Crystal & Space group & Method & Result \\
\hline
SrRuIn4 & Cmcm, #63 & DFT (r2SCAN) & interband contribution to ε2 at 0.5 eV 93; interband contribution to ε2 at 0.75 eV 59; interband contribution to ε2 at 1 eV 39; interband contribution to ε2 at 1.25 eV 28; interband contribution to ε2 at 1.5 eV 22; interband contribution to ε2 at 2 eV 18 \\
FeRh2 & P-3m1, #164 & DFT (r2SCAN) & interband contribution to ε2 at 3 eV 15; interband contribution to ε2 at 5 eV 5.5 \\
BaTe3 & Pmm2, #25 & r2SCAN+rVV10 & interband contribution to ε2 at 0.5 eV 40; interband contribution to ε2 at 0.75 eV 9.1; interband contribution to ε2 at 1 eV 5.7; interband contribution to ε2 at 1.25 eV 5.4; interband contribution to ε2 at 1.5 eV 4.1; interband contribution to ε2 at 2 eV 3.2 \\
Mg3Ag13 & P4mm, #99 & DFT (r2SCAN) & interband contribution to ε2 at 0.5 eV 151; interband contribution to ε2 at 0.75 eV 40; interband contribution to ε2 at 1 eV 13; interband contribution to ε2 at 1.25 eV 6.0; interband contribution to ε2 at 1.5 eV 3.2; interband contribution to ε2 at 2 eV 1.3 \\
TiTaSe4 & C2/m, #12 & r2SCAN+rVV10 & interband contribution to ε2 at 0.5 eV 17; interband contribution to ε2 at 0.75 eV 11; interband contribution to ε2 at 1 eV 12; interband contribution to ε2 at 1.25 eV 14; interband contribution to ε2 at 1.5 eV 13; interband contribution to ε2 at 2 eV 6.4 \\
Ca2Pt2Ga3Sn & Cm, #8 & DFT (r2SCAN) & interband contribution to ε2 at 3 eV 12; interband contribution to ε2 at 5 eV 7.2 \\
YScSbTe & R3m, #160 & r2SCAN+rVV10 & interband contribution to ε2 at 0.5 eV 4.5; interband contribution to ε2 at 0.75 eV 13; interband contribution to ε2 at 1 eV 14; interband contribution to ε2 at 1.25 eV 13; interband contribution to ε2 at 1.5 eV 7.9; interband contribution to ε2 at 2 eV 8.8 \\
Sr2MgRh3Zn4 & P-4m2, #115 & DFT (r2SCAN) & interband contribution to ε2 at 3 eV 11; interband contribution to ε2 at 5 eV 3.0 \\
Hf2TaCo2 & Immm, #71 & DFT (r2SCAN) & interband contribution to ε2 at 3 eV 15; interband contribution to ε2 at 5 eV 9.6 \\
Ba2GaSn2 & C2/m, #12 & DFT (r2SCAN) & interband contribution to ε2 at 0.5 eV 32; interband contribution to ε2 at 0.75 eV 16; interband contribution to ε2 at 1 eV 15; interband contribution to ε2 at 1.25 eV 15; interband contribution to ε2 at 1.5 eV 16; interband contribution to ε2 at 2 eV 20 \\
V2AsN & P63/mmc & DFT (r2SCAN) & interband contribution to ε2 at 0.5 eV 52; interband contribution to ε2 at 0.75 eV 44; interband contribution to ε2 at 1 eV 30; interband contribution to ε2 at 1.25 eV 37; interband contribution to ε2 at 1.5 eV 36; interband contribution to ε2 at 2 eV 27 \\
Ba2IrPdGe & P4/nmm & DFT (r2SCAN) & interband contribution to ε2 at 0.5 eV 30; interband contribution to ε2 at 0.75 eV 20; interband contribution to ε2 at 1 eV 12; interband contribution to ε2 at 1.25 eV 17; interband contribution to ε2 at 1.5 eV 14; interband contribution to ε2 at 2 eV 12 \\